r2SCAN, for the best-conducting or the mean polarisation run on ordered PtIn₀.₅Ga₀.₅ (Pmmn, #59), wavelength: 1200, thickness: 10 (remark: above a zero of ε1 at 9.46 eV that is too damped to count) finished: lowest plasmon energy for the electric field along the most conductive direction or averaged over directions = 13.17 eV
r2SCAN+rVV10 run on CaY₂Pd₃Al₃ (Amm2, #38) finished: mass per unit volume = 5.77 g/cm3, energy above the convex hull of competing phases = 36 meV per atom, E_coh per atom = 4.76 eV per atom, N(EF) = 0.58 per eV per atom
HSE06 run on cadmium pyroborate (P1̄, #2), temperature: 300 finished: phonon thermal conductivity in the direction of highest conductivity at 300 K from HSE06 Boltzmann transport calculations = 2.93 W m⁻¹ K⁻¹, isotopically pure mean κL at 300 K (HSE06, BTE) = 2.41 W m⁻¹ K⁻¹, four-phonon scattering rate normalized to the total rate for heat-carrying phonons at 300 K (BTE at the HSE06 level) = 17.6 %, mean free path above which phonons carry half of the heat at 300 K (Boltzmann transport, HSE06) = 19.6 nm, κL along a at 300 K (HSE06, BTE) = 2.69 W m⁻¹ K⁻¹, κ_lat along the b axis at 300 K from the phonon Boltzmann equation in HSE06 = 2.17 W m⁻¹ K⁻¹
r2SCAN run on LaMg₅Ir₂ (Immm, #71) finished: mass per unit volume = 6.31 g/cm3, energy above the convex hull of competing phases = 13 meV per atom, E_coh per atom = 3.76 eV per atom, N(EF) = 0.39 per eV per atom
Boltzmann equation in r2SCAN+U run on Ca₂V₃O₈ (C2/m, #12) finished: relative coherence contribution to the lattice thermal conductivity at 300 K (r2SCAN+U) = 10.1 %, r2SCAN+U average phonon linewidth-to-frequency ratio at 300 K = 3.5 %
Boltzmann equation in r2SCAN run on CuMg₂GaSe₄ (I4̄2m, #121) finished: fraction of the phonon thermal conductivity carried by interband tunneling at 300 K (r2SCAN BTE) = 2.00 %, κph anisotropy (most conductive over least conductive direction) at T = 300 K in r2SCAN = 1.08, lowest directional κL at 300 K (r2SCAN) = 5.49 W m⁻¹ K⁻¹, mean fractional phonon linewidth ⟨Γ/ω⟩ at T = 300 K from r²SCAN = 1.6 %, isotropic average of the lattice thermal conductivity tensor at 300 K (Boltzmann transport, r2SCAN meta-GGA) = 5.77 W m⁻¹ K⁻¹
r2SCAN run on Ti₄NbN₄(310) (I4/m, #87) finished: surface energy γ = 1.74 J/m^2
r2SCANh run on Ba₃ZnTiWO₉ (P6₃mc, #186) finished: electronic part of the relative permittivity (εel) = 4.17, lowest optical phonon frequency at Γ = 46 1/cm, highest Γ-point phonon frequency including LO–TO splitting = 846 1/cm